First-principles data

When RbTlH2Cl4 [I422] is calculated with r2SCAN+rVV10, the valence-band hole effective mass within the ab plane is 1.0 m_0 and the hole eff. mass (c direction) is 0.60 m_0.